| Compound | Case | Method | Remark | Total EI cross section (100 eV) [Å²] | Total EI cross section (200 eV) [Å²] | Total EI cross section (500 eV) [Å²] | Total EI cross section (1000 eV) [Å²] |
|---|---|---|---|---|---|---|---|
| gaseous V(CF3)Cl3 | name: trichloro(trifluoromethyl)vanadium | binary-encounter-Bethe (BEB) theory on G0W0 levels//ωB97X-D3(BJ) | not checked against measurements | 17.7 | 14.8 | 9.13 | 5.65 |